DFT results

r²SCAN predicts that Mg4Ag2Au4InGa (space group P2/m) has an average nearest-neighbor distance at the 14-coordinate Ga site of 3.020 Å.